## unsupported 5-cation-layer HfO$_{2}$ (-101) slab cleaved from the monoclinic P21/c phase, clean surface
HSE06 on r²SCAN+rVV10 geometries results
remark: not checked against measurements; the k-mesh can miss a band edge
VBM depth below the mean vacuum level of the two faces: 7.58 eV
electron affinity referenced to the mean vacuum level of the two surfaces: 2.07 eV
theoretical bandgap energy (counting any surface states): 5.5 eV